First-principles data

Q: What does r2SCAN with semicore states give for an O atom (bonded to 1 In, 1 Ga and 1 Zn at 1.82 to 2.05 Å) in a-InGaZnO (In:Ga:Zn = 3:1:2) (quenched, defect-free, sample ID 5) (remark: such values missed their lab check; a learned potential made the glass)?
A: The ¹⁷O quadrupole coupling constant (C_Q) is 5.50 MHz.